MgZn4S3Se2 in R3m, +1.2% uniaxial strain along [1-100]; PBE; lattice constant c: 48.55 Å; theoretical density: 4.035 g/cm³; mean nearest-neighbour distance: 2.407 Å; d_min(S–first shell): 2.355 Å; longest S–neighbour distance in the first coordination sphere: 2.471 Å; average strain perpendicular to the loading direction: -0.347 %
V4Zn5 in I4/mmm, #139, +1.6% biaxial strain in (001), no Poisson relaxation; WC; calculated energy band gap: 0.00 eV
Hf2ZrTiO8 in Pm, #6, (001) in-plane biaxial strain of -0.8%; PET-MAD-S 1.6 (machine-learned potential); average volume per atom: 11.2 A^3/atom
2H-silicon carbide in P63mc, #186, under uniaxial strain of -2.25% in the [11-20] direction; PET-OMat-S (machine-learned potential); strain energy: 8.116 meV atom⁻¹; axial stress under uniaxial loading (tensile positive): -11.07 GPa
Sc2Se2Te in I-4m2, #119; SevenNet-0 (machine-learned potential); frequency of the lowest Γ-point optical mode (negative values denote imaginary frequencies): 41.31 cm^-1
SnGeO2 in P4mm, #99; SCAN (remark: doubtful: it includes the strain energy of another functional's geometry); relative energy E_rel (reference: P4/nmm ordering): 4.608 meV atom⁻¹
PtGe (platinum monogermanide) in F-43m, #216; PBEsol; theoretical density: 10.41 g/cm³; mean nearest-neighbour distance: 2.403 Å; unit-cell parameter a: 5.549 Å; average nearest-neighbor distance at the 4-coordinate Pt site: 2.403 Å
PbCrO2 in P4/mmm, #123; PBEsol+U (remark: doubtful); harmonic average of the effective mass of holes over crystal directions: 2.703 m_e
NbSiC2 in P63mc, #186; PBEsol; mean density of states in a window of roughly ±0.4 eV centred on EF: 0.404 states/eV per atom
Heusler MnNi2Ge in Fm-3m, +3% uniaxial strain along [001]; PET-OMat-S (machine-learned potential); average volume per atom: 12.1 A^3/atom
ZnSnN2 (zinc tin nitride) in Pm, #6; r2SCAN; theoretical density: 6.481 g/cm³; mean nearest-neighbour distance: 2.039 Å; unit-cell parameter a: 5.482 Å; lattice parameter b: 6.764 Å; lattice constant c: 5.862 Å; cell angle beta (conventional cell): 90.10 degrees
Ga2Al4N3Sb3 in P3m1, #156, under 1 GPa; rVV10; average volume per atom: 18.2 A^3/atom
SrMgH4 in Cmc21; PBE; static dielectric constant κ: 13.2
TmFeSi3 in Cmmm; PBE; unit-cell parameter a: 3.937 Å; lattice parameter b: 20.98 Å; lattice constant c: 3.956 Å
VSSe, two-dimensional (2D) nanosheet; PBEsol; spin polarization near EF: 1.12 %
demicheleite-(Br) (bismuth sulfobromide) in Pnma, #62, under uniaxial strain of +1.2% in the [010] direction; PBE+D3(BJ); electron band mass: 0.39 m_e
TiCr3Al2C2 in P3m1, +2% uniaxial strain along [11-20]; PBEsol; average strain perpendicular to the loading direction: -0.423 %
MgNi2O3 in P-3m1, #164; PBEsol; magnetization M: 0.67 Bohr magnetons per atom
WMoSSe3 in P3m1, #156, (0001) in-plane biaxial strain of -3%; PET-OMat-S+D3(BJ) (machine-learned potential); average volume per atom: 18.4 A^3/atom
Ga5P4As in I-4m2, #119; AM05; calculated smallest valence-to-conduction band gap at the same k-point: 1.476 eV [lab value: GaP0.8As0.2 (alloy, F-43m): smallest direct gap = 2.44 eV (polycrystal, 1e+17 carriers per cm³, 300 K, electroreflectance)]
BiRuO3 in R3c, +2% biaxial strain in the (11-20) plane, other dimensions held; MACE-MPA-0 (machine-learned potential); strain energy: 7.641 meV atom⁻¹; average in-plane stress (tensile positive): 4.586 GPa
PbSnSTe in Pmmn, #59, under uniaxial strain of +2.4% in the [001] direction; PBE; frequency of the lowest Γ-point optical mode (negative values denote imaginary frequencies): -55.56 cm^-1
Si5GeN8 in Pm, #6, (001) in-plane biaxial strain of +1%; PBE+D3; harmonic average of the effective mass of holes over crystal directions: 1.035 m_e
Co2SiO4 (cobalt orthosilicate) in P21/c, #14; PBE+U; maximum local spin moment: 2.750 μB [lab value: Co2SiO4 (Pnma): ordered moment = 3.35 μB (single crystal, for Co, Co2 site (4c), neutron diffraction)]